Formula	System	Method	Remark	Gibbs energy of the third transition state relative to the separated reactants (H transfer, 25 °C) [kJ/mol]
cleavage of the Si–Si bond in the Si cluster model Si(SiH$_3$)$_2$(OH)-SiH$_3$ by aqueous F⁻	1 further explicit water, etchant at 1 mol/L, associative path	r²SCAN-D4/SMD//B3LYP-D4	this method missed its lab check; in ωB97M-V/SMD it lies below a neighboring minimum, so is no barrier from that side; with so few waters the separated reactants lie too high, so the etchant seems too reactive	2.2